Si channel with an a-TmO1.09N0.27 dielectric by dielectric-dependent PBE0 (remark: a learned potential made the glass; this method failed its lab check; 4f levels left out) => calculated insulator band gap 4.003 eV
KxAg1−xNbO3 (x = 0.5)/LaAlxIn1−xO3 (x = 0.75) heterojunction, pseudomorphic on K0.5Ag0.5NbO3(001) by a dielectric-dependent hybrid + SOC (remark: this method failed a lab check: barrier for electrons) => band offset CBM(LaAl0.75In0.25O3) − CBM(K0.5Ag0.5NbO3) 3.130 eV
4H-SiC channel with an a-Ta0.6Hf0.4O2.3 dielectric by r2SCAN (remark: a learned potential made the glass) => density of the dielectric 7.550 g/cc, ε∞ of the gate dielectric 4.013
CuPd (110)/Ti-terminated tetragonal perovskite-structured PbTiO3 (100) stack by r2SCAN+rVV10 (remark: this method failed a lab check: a work of adhesion's change between two substrates) => reversible work per unit area to separate the interface into two free surfaces 1.45 J m-2, work of adhesion (capped at twice the metal surface energy) 1.45 J m-2, contact angle 105 °
2D heterostructure MoSSe/PdSe2 by r2SCAN+rVV10 with HSE06 band edges (remark: this method failed a lab check: barrier for holes) => band offset VBM(PdSe2) − VBM(MoSSe) -0.363 eV
KxAg1−xTaO3 (x = 0.5)/SrSnO3 heterojunction, pseudomorphic on AgTaO3(001) by a dielectric-dependent hybrid + SOC => band offset VBM(K0.5Ag0.5TaO3) − VBM(SrSnO3) 0.852 eV, calculated band gap of K0.5Ag0.5TaO3 3.585 eV, calculated band gap of SrSnO3 4.667 eV
NiSi2 (110)/CoPt (100) stack by r2SCAN+rVV10 => work per unit area to separate the interface into two free surfaces 4.13 J m-2, shortest interfacial contact distance 2.48 Å, contact potential Vc -0.08 eV
Te (10-10) with a Bi2Sn2O7 (110) overlayer by r2SCAN+rVV10 with HSE06 band edges => band offset VBM(Bi2Sn2O7) − VBM(Te) -2.21 eV
Ag2BaGeS4 (110)/Ar (110) stack by r2SCAN+rVV10 => work per unit area to separate the interface into two free surfaces 0.16 J m-2, shortest interfacial contact distance 3.22 Å, dipole-induced potential shift at the interface 0.46 eV
Ag (111)/β-YF3-structured YF3 (010) stack by r2SCAN+rVV10 with HSE06 band edges => n-SBH 3.69 eV
RhGe on Ge(110) by r2SCAN with HSE06 band edges => n-SBH 0.64 eV, p-SBH 0.01 eV
2D heterostructure WTe2/MoxW1−xSe2 (x = 0.75) by r2SCAN+rVV10 with HSE06 band edges => band offset CBM(WTe2) − CBM(Mo0.75W0.25Se2) 0.150 eV
Fd-3m ZrMo2(111) on Fm-3m Mg2Sn(111) by r2SCAN+rVV10 => shortest interfacial contact distance 2.82 Å, dipole-induced potential shift at the interface 1.36 eV
Ir(111) on CaSnO3(001) (orthorhombic perovskite structure) by r2SCAN+rVV10 (remark: this method failed a lab check: a work of adhesion's change between two substrates) => reversible work per unit area to separate the interface into two free surfaces 1.83 J m-2, work of adhesion (capped at twice the metal surface energy) 1.83 J m-2, contact angle 112 °
Ru5Si3 (010)/BaZrO3 (100) stack by r2SCAN+rVV10 => shortest interfacial contact distance 1.77 Å, dipole-induced potential shift at the interface 1.29 eV
In in place of Si at the interface of C54-TiSi2(111) on Si(001), 1.12×10¹⁴ per cm² by r2SCAN (remark: a nearly equal site gives another shift; an idealized interface; this method failed its lab check) => segregation energy from bulk Si -1.17 eV, interface segregation energy relative to bulk C54-TiSi2 -1.57 eV, difference in impurity formation energy, bulk C54-TiSi2 minus bulk Si 0.40 eV, change in n-type Schottky barrier height (doped − undoped) 0.11 eV